r²SCAN molecular dynamics predicts that the recoil ejection of Cl from the surface of hydroxylated monoclinic HfO2(001), with 7.6 bridging OH per nm², then modified (added HCl: 0.9 per nm²) (outermost Cl atom with 1 Cl-Hf bond to the surface, recoil along the outward surface normal, 1.06 nm² cell, 0 K) (remark: not checked against measurements) has an estimated kinetic energy remaining in the outward motion of Cl once free of the surface, given a recoil of 6.72 eV of 0.50 eV and an estimated kinetic energy remaining in the outward motion of Cl once free of the surface, given a recoil of 8.223 eV of 1.96 eV.